DFT results

Compound, Case, Method, Remark, Result
densified amorphous SiO2, "reaction Si-O + HF → Si-F + H-O of one molecule with one Si-O bond, at one 1.64 Å bond picked for a low product, with the attacked Si bonded to 4 O, and the leaving O to 2 Si at an angle of 123° to the bond, at the transition state", r²SCAN+rVV10, the glass is a bond-switching model; a higher saddle may lie on the way, Bader atomic charge Q of the attacked silicon centre 3.27 e; leaving O Bader charge -1.57 e; Bader charge of the molecule-derived F -0.80 e; Bader effective charge of the H atom that undergoes transfer 0.70 e
Si₂N₂O (amorphous), "reaction Si-N + H2O → Si-OH + H-N of one molecule with one Si-N bond, at one 1.87 Å bond picked for a low product, with the attacked Si bonded to 1 O and 3 N, and the leaving N to 3 Si at angles of 89° and 153° to the bond, in the product", r²SCAN+rVV10, a learned potential made the glass, Bader atomic charge Q of the attacked silicon centre 3.17 e; leaving N Bader charge -2.02 e; Bader charge of the molecule-derived O -1.48 e; Bader effective charge of the H atom that undergoes transfer 0.47 e
amorphous carbon-doped silicon oxide (SiCOH) with a methyl/Si molar ratio of two thirds (represented by Si₂₇C₁₈O₄₅H₅₄), "reaction Si-CH3 + H2 → Si-H + CH4 of one molecule with one Si-CH3 bond, at one 1.83 Å bond picked for a low transition state, with the attacked Si bonded to 3 O and 1 C, and the leaving C to 3 H and 1 Si at angles of 110°, 111° and 113° to the bond, with the molecule beside it, before it reacts", r²SCAN+rVV10, the glass is a bond-switching model, Bader atomic charge Q of the attacked silicon centre 3.15 e; leaving C Bader charge -0.76 e; q_Bader(attacking H of the molecule) 0.00 e; Bader effective charge of the H atom that undergoes transfer 0.00 e
"SiOCN glass (H atomic fraction 11%, model stoichiometry Si₄₀O₄₀N₁₈C₁₀H₁₄)", "reaction Si-N + HCl → Si-Cl + H-N of one molecule with one Si-N bond, at one 1.69 Å bond picked for a low transition state, with the attacked Si bonded to 2 O and 2 N, and the leaving N to 1 H and 2 Si at angles of 117° and 135° to the bond, in the product", r²SCAN+rVV10, the glass is a bond-switching model; the attacked bond doesn't fully break, Bader atomic charge Q of the attacked silicon centre 3.14 e; leaving N Bader charge -1.63 e; Bader charge of the molecule-derived Cl -0.77 e; Bader effective charge of the H atom that undergoes transfer 0.42 e